Simulation summary

compound  space group  method  result
LiAlC2N4  C2/m, #12  r2SCAN, of the electrons alone, at long wavelengths  refraction index 1.853; birefringence δ 0.583
PbLi2F4  I422, #97  r2SCAN, of the electrons alone, at long wavelengths  refraction index 1.642; birefringence δ 0.079
filled skutterudite Os4LaAs12  -  PBEsol, Reuss's bound at 300 K  Reuss-averaged bulk modulus at room temperature (PBEsol) 140.7 GPa
Cs3VTe2S2  Fmm2  r2SCAN+rVV10  min ω_opt(Γ) 29 1/cm; ω_max(Γ) with LO–TO splitting 513 1/cm
MgIr2Si  Fm-3m  GGA-PBEsol  ΔEf -0.55 eV atom⁻¹
CsCl-type LiHg  Pm-3m  GGA-PBEsol  ωln 8.0 meV; λL (clean limit) 29 nm; superconducting coherence length in the clean limit 1214 nm; λ⟨ω²⟩ 152 meV²
KAu3Ge  P4mm  GGA-PBE  volumetric mass density 9.69 g/cm³; energy above the convex hull of competing phases 8 meV/atom; E_coh per atom 2.99 eV atom⁻¹; total DOS at the Fermi energy 0.25 per eV per atom
BaIBr2  P-1, #2  r2SCAN+rVV10  calculated minimum direct band gap 2.21 eV
KCs2As  P63/mmc, #194  self-consistent phonons (a learned potential corrected by r2SCAN+rVV10, on DFT's structure as the potential relaxed it when warm)  anharmonicity score σ^A at 600 K from SCPH using an r2SCAN+rVV10-corrected MLIP 0.45; lattice anharmonicity σ at 600 K (SCPH with an r²SCAN-corrected force field, zero-point effects omitted) 0.44
CdPtBa  F-43m, #216  r2SCAN+rVV10  volumetric mass density 8.26 g/cm³; energy above the convex hull of competing phases 196 meV/atom; E_coh per atom 3.72 eV atom⁻¹; total DOS at the Fermi energy 0.46 per eV per atom
TaCoSb  F-43m  PBEsol, at 300 K with vibrations  atomic volume at room temperature with phonon contributions (PBEsol) 17.24 Å³/atom
Ga9Sb7H2Te2  Amm2, #38  HSE06 with spin-orbit coupling  valley splitting at the valence band maximum (HSE06) 0.000 meV; offset of the smallest direct gap above the band gap from the HSE06 hybrid functional with spin-orbit interaction 0.16 eV